{"compound": "monoclinic ZrI₄ (zirconium(IV) iodide)", "space_group": "No. 15", "method": "rev-vdW-DF2", "remark": "has imaginary modes", "minimum I-Zr distance [Å]": 2.717}